Compound  Space group  Method  Remark  Result  experiment
tetragonal thallous borohydride  P4_2/nmc  r²SCAN  -  net magnetic moment 0.00 μB/atom  -
α-copper(I) gallium oxide  -  r2SCAN+rVV10  -  density 6.36 g/cm³; energy above competing phases -10 meV/atom; cohesive energy 4.77 eV/atom  density = 6.034 g/cm³ (X-ray)
tetragonal HfBa2S4  I4/mmm  a calculation of effective masses (r2SCAN on HSE06's structure, without spin-orbit coupling)  -  mean hole mass 1.03 mₑ; density-of-states mass of the electrons 0.93 mₑ; electron mass in the lightest direction 0.20 mₑ; electrons' distance to the next band at their edge 1.02 eV; density-of-states mass of the holes 2.19 mₑ; hole mass in the lightest direction 0.57 mₑ  -
tetragonal InKO2  I-42d  r²SCAN  without LO-TO splitting  highest zone-center phonon frequency 651 cm-1  -